Q: What does PBE+D3(BJ) give for MgAg2 in Immm (remark: doubtful: it includes the strain energy of another functional's geometry)?
A: The energy relative to the Fd-3m phase is -137.6 meV per atom.

Task: estimate the PET-OMat-S (machine-learned potential) result for ordered Cd0.75Mg0.25S in Cmmm.
Answer: atomic volume 20.2 Å³ per atom